compound  symmetry  theory  stiffness coefficient c<sub>24</sub> [GPa]  stiffness coefficient c<sub>25</sub> [GPa]  stiffness coefficient c<sub>26</sub> [GPa]  stiffness coefficient c<sub>34</sub> [GPa]  stiffness coefficient c<sub>35</sub> [GPa]  stiffness coefficient c<sub>36</sub> [GPa]
C15H14BrNO4  P1  r2SCAN+rVV10  -3.4  -1.5  6.0  -1.8  -0.3  0.6